Computed values

Within r2SCAN ΔSCF on r2SCAN+rVV10 geometries, a surface Hf atom (bonded to 7 O and F; 5.5 Å below the adsorbate-free surface's top heavy atom) beside intact adsorbed InMe3 on fluorinated monoclinic HfO2(-111), with 18.3 F per nm² (coverage 0.76 per nm²) (remark: its lab check passed, but had no case like this; the surface is metastable, as it has a lower form; partly dissociated, with a bond stretched by over 18%; its calibration, in a metal, may not carry over; at best metastable, as a reacted form is lower; a bond of the surface opens; less sure for a transition metal in a compound) is found to have a core-level Hf 4f7/2 binding energy (from the vacuum level of the adsorbate-free surface, calibrated to one measured line) of 23.85 eV.